Computed values

At the DFT-LDA level, a 2D sheet of rhombohedral SiC (space group R3m, no. 160) (2L) (remark: doubtful) shows an electron effective mass of 0.73 mₑ.
At the r2SCAN meta-GGA level, Bi$_{\mathrm{S}}$ in chalcopyrite AgAlS$_2$ (sublattice concentration 1/16) shows a total spin magnetic moment of the cell of 1 μ_B and a maximum spin magnetic moment on a single atom of 0.256 μ_B.
According to SCAN+rVV10, YHOS (space group P21/m) has a computed minimum direct energy gap of 3.482 eV.
According to HSE06 hybrid DFT, a (110)-oriented surface of tetragonal VWPd$_4$ (space group P4/mmm, no. 123) (thickness t = 7.7 Å) has a workfunction of 4.4 eV.
At the r2SCAN+rVV10 level, the (100) surface of Ta4Mo3 (space group C2/m) (15.2 Å film) (remark: doubtful: it includes the strain energy of another functional's geometry) shows an E$_{surf}$ of 3.3 J m⁻².
According to PET-OMAD-S (machine-learned potential), Se$_{\mathrm{Te}}$ in tetragonal Pd$_5$Ag$_2$Te (space group I4mm, no. 107) (sublattice concentration 1/4) has an energy of substitution of 0.5 eV.
At the optPBE-vdW level, a (110)-oriented surface of monoclinic VPt$_4$Pd$_2$ (space group C2/m, no. 12) (thickness t = 3.5 Å) shows a computed band-gap energy of 0.0 eV.
According to LDA+U, W$_{\mathrm{Pu}}$ in orthorhombic Na$_3$PuO$_4$ (space group Fmmm, no. 69) (sublattice concentration 1/4) has a total spin magnetic moment of the cell of 10 μ_B and a maximum spin magnetic moment on a single atom of 4.216 μ_B.
According to r2SCAN meta-GGA, Bi substituting for Se (site 3 of 5) in Hf2Sn2S3Se5 (space group P3m1) (1 in 15) (remark: doubtful: the moment doesn't fit the electron count, so bands are partly filled on this k-mesh) has a total spin magnetic moment of the cell of 0.750 μ_B and a maximum spin magnetic moment on a single atom of 0.293 μ_B.
According to r2SCAN meta-GGA, neutral In$_{\mathrm{Al}}$ (next to 2 As and 2 Sb) in monoclinic In$_2$AlAsSb$_2$ (space group Pm, no. 6) (supercell size: 24 atoms, reference: pure elements) has a formation enthalpy of 0.1 eV.
According to DFT (PBEsol), the (110) surface of Rh3Ni (space group Pmmm) (8.6 Å film) has an electronic density of states near the Fermi level (within about 0.2 eV) of 1.824 states/eV per atom.
According to r2SCAN meta-GGA, a neutral Cs interstitial in Cs2HgI4 (space group P21) (28-atom cell) has a maximum spin magnetic moment on a single atom of 0.273 μ_B.